Computed values

[r²SCAN+rVV10] adsorbate-free Si(001)-(2×1), reaction SiHCl(g) → SiHCl* (addition to dangling bonds; the Si atom bridges the two sites) at neighbouring atoms of two dimers in one row (bare Ge and bare Ge), 2.36 nm² surface cell (remark: a state with two lone dangling bonds may have a lower, spin-polarized form): Si–Ge bond distance in the final state (FS) for the shorter of the two new bonds = 2.44 Å, longer of the two new Si-Ge bond distances in the product = 2.44 Å
[r²SCAN+rVV10] H-covered Ge(001)-2×1, reaction SiHSiH3(g) + H* → SiH2(SiH3)* (insertion in a surface bond) at a surface Ge atom, 2.56 nm² cell: Si-Ge bond length of the newly formed bond in the product = 2.38 Å, Si-H bond length of the newly formed bond in the product = 1.49 Å